Q: What does HSE06 give for orthorhombic BaSiO3?
A: The average volume per atom is 16.2 A^3/atom.

Q: What does rev-vdW-DF2 give for ReMo2S4Se2 (Cm)?
A: The average volume per atom is 18.6 A^3/atom.

Task: estimate the r2SCAN result for Cd2ZnCo6Si3 (Cmmm).
Answer: average volume per atom 11.9 A^3/atom

Task: estimate the r2SCAN result for Ag2Si4Bi5As (P1).
Answer: average volume per atom 29.7 A^3/atom